Computed values

- CaF6Ni [No. 148]: r²SCAN+U formation energy -2.59 eV/atom